When interstitial H in amorphous In-Ga-Zn oxide (In:Ga:Zn = 3:1:2) (mean over sites) is calculated with HSE06 (relaxed in HSE06) (remark: a learned potential made the glass; not checked against measurements; leaves out levels buried in the valence band, so may be too shallow; some of its traps are shallow in r2SCAN, and may ionise in a larger cell), the filled Kohn-Sham defect level relative to the conduction band minimum (charge -1, as a hydroxyl beside two trapped electrons) is -0.74 eV.
We ran DFT-HSE06 on V_OH defect (one H inside an O vacancy) in amorphous InGaZnO4 (mean over 3 sites with 1 In + 2 Ga + 1 Zn around the site) (remark: a learned potential made the glass; not checked against measurements; leaves out levels buried in the valence band; some of its traps are shallow in r2SCAN, and may ionise in a larger cell) and found that its filled Kohn-Sham defect level relative to the conduction band minimum, charge -1 is -0.62 eV.
When an O vacancy in amorphous In-Ga-Zn oxide (In:Ga:Zn = 10:1:1) (mean over 7 sites with 4 In around the O site) is calculated with DFT-HSE06 (remark: a learned potential made the glass; probably too shallow; leaves out levels buried in the valence band; some of its traps are shallow in r2SCAN, and may ionise in a larger cell), the filled Kohn-Sham defect level relative to the conduction band minimum, charge 0 is -0.82 eV.